DFT results

B4Se4ClF3 (Amm2) by HSE06+D3 -> theoretical band gap E_g 3.06 eV
intermetallic SrNiAgZn (R3m) by HSE (remark: without LO-TO splitting) -> highest phonon wavenumber at q = 0 (without LO–TO splitting) 194 cm-1
Sr3GaO (strontium gallium oxide) (Pm-3m) by DFT-LDA -> mean atomic volume 25.1 Å3/atom
SrYCuSe3 (Cmcm) by DFT-LDA (remark: doubtful: it includes the strain energy of another functional's geometry) -> formation energy from the elements -1.58 eV per atom
SrO (strontium oxide) (P63/mmc) by GW (G0W0 from r²SCAN) -> theoretical band gap E_g 4.61 eV; vs experiment: SrO (phase not stated): band gap 5.7 eV (indirect, approximate)
PtPbSe (platinum lead selenide) (Pca21) by PET-MAD-S 1.6 (machine-learned potential) -> formation energy from the elements -0.45 eV per atom
Hf2Ti2Se5S3 (P1) by r²SCAN+rVV10 -> max. Γ phonon freq. (computed cell) 329.5 cm-1, enthalpy of mixing ΔH_mix from the C2/c end members HfTiS4 and HfTiSe4 3.645 meV/atom
ScInAl2N4 (P2/m) by mBJ (remark: doubtful) -> orientationally averaged effective hole mass (harmonic average) 0.643 m₀
intermetallic NbHfAl (Imma) by OFR2 -> density of states within about 0.2 eV of the Fermi energy 0.914 states/eV per atom
Ni2AuGa (P4/mmm), +1.2% biaxial strain in the (001) plane by WC -> mean atomic volume 13.1 Å3/atom
Au2CuSn (R3m) by GGA-PBEsol -> density of states within about 0.2 eV of the Fermi energy 0.351 states/eV per atom, average Fermi velocity 9.522 10⁵ m/s, isotropic shear modulus μ (Hill approximation) 12.10 GPa, modulus of elasticity (Hill average) 35.01 GPa, elastic stiffness coefficient c11 141.0 GPa, elastic stiffness coefficient c12 106.8 GPa
Mg2Cd4ZnS7 (magnesium cadmium zinc sulfide) (R3m) by GGA-PBEsol -> θ_D from elastic constants 254.6 K